Calculations on cubic Cd₇Ru₃ (Im-3m) with SevenNet-0 (machine-learned potential) yield an arithmetic mean of the Voigt and Reuss shear moduli of 19.77 GPa, an aggregate Young's modulus Y (VRH) of 54.09 GPa, a C11 of 113.2 GPa, a C12 of 45.86 GPa, a C44 of 13.63 GPa and a Voigt-Reuss-Hill Poisson ratio ν_VRH of 0.368.

With optB88-vdW, we obtain for rhombohedral KB₂SbO₆ (R-3) an arithmetic mean of the Voigt and Reuss shear moduli of 37.69 GPa, an aggregate Young's modulus Y (VRH) of 95.40 GPa, a C11 of 184.3 GPa, a C12 of 40.90 GPa and a C13 of 44.39 GPa.